Calculations on a Si atom (bonded to 3 Si at 2.35 to 2.45 Å; 0.0 Å from the defect's centre; 0.5 Å into the Si from the interface) at a Si dangling bond (backed by three Si) (charge -1; 0.5 Å into the Si from the interface) in a stack of SiO2 on Si(001) with HSE06 ΔSCF (remark: atoms' shifts narrowly missed their lab check; one small model of the interface; the frozen core made Si's shifts 12% too large in test molecules) yield a Si 2p core-level shift relative to the same atom in the defect-free structure of -1.52 eV.

Calculations on a Si atom (bonded to 4 C at 1.88 to 1.91 Å; 4.2 Å from the defect's centre; 5.3 Å into the 4H-SiC from the interface) at interstitial H (charge +1; 1.9 Å into the 4H-SiC from the interface) in a stack of nitrided 4H-SiC(11-20)/SiO2 stack with PBEsol ΔSCF on HSE06 geometries (remark: atoms' shifts narrowly missed their lab check; one small model of the interface; the frozen core made Si's shifts 12% too large in test molecules) yield a Si 2p core-level shift relative to the mean binding energy inside defect-free 4H-SiC of 0.41 eV, a Si 2p binding energy shift due to initial-state effects, relative to the line averaged over the 4H-SiC interior before the defect is introduced of 0.40 eV and a final-state shift ΔE_final(Si 2p) vs. the mean line inside defect-free 4H-SiC of 0.01 eV.